1. Nb2Sn (I4/mmm), (001) surface, 4.5 Å film: r2SCAN workfunction 3.4 eV
2. Pt2Cu5(001) (C2/c), film 17.0 angstroms in thickness: HSE06 workfunction 4.6 eV
3. Co3PtNi3(0001) (P63/m), film 10.2 angstroms in thickness: PBEsol workfunction 5.2 eV
4. Mg2NbPd3 (P4/mmm), (110) surface, 10.3 Å film: r2SCAN workfunction 4.1 eV
5. HfZr2NbN4(11-20) (R3m), film 7.9 angstroms in thickness: HSE06 workfunction 3.1 eV
6. PdAgSn2, slab cut parallel to the (11-20) plane, ~10 Å thick, outermost Sn replaced by Ga: PBEsol workfunction 4.3 eV
7. CeCuOTe(101) (P4/nmm), film 11.1 angstroms in thickness: optPBE-vdW workfunction 3.8 eV
8. La2SbTe3 (P4/nmm), (100) surface, 11.1 Å film: HSE06 workfunction 4.8 eV
9. Y2PdSe(11-20) (R-3m), film 7.9 angstroms in thickness: TM workfunction 3.3 eV
10. SrTl, slab cut parallel to the (110) plane, ~8 Å thick, outermost Sr replaced by Ba: MS1 workfunction 2.8 eV
11. BaIrIn2(110) (Cmcm), film 12.3 angstroms in thickness: r2SCAN+D3(BJ)-ATM workfunction 3.9 eV
12. CaAg2Ga (R-3m), (10-10) surface, 7.8 Å film: LDA workfunction 3.5 eV